NaSrBr2Cl (Cmcm); r2SCAN+rVV10 shifted to the HSE06 gap; long-wavelength index of refraction: 1.76; optical dielectric constant: 3.10; index of refraction at 589 nm: 1.79; double refraction at long wavelengths: 0.026; Δn(589 nm): 0.028; V-number: 38